DFT results

At the DFT-r2SCAN level, Ru6Al4SiGe (C2/m, #12) ([100] axis strained by +1%, remaining dimensions unchanged) shows a reflectance R at λ = 589 nm of 25.80 %, a n(589 nm) of 2.427, a 589 nm extinction coefficient of 1.157, a n(193 nm) of 2.667 and a 193 nm extinction coefficient of 1.209.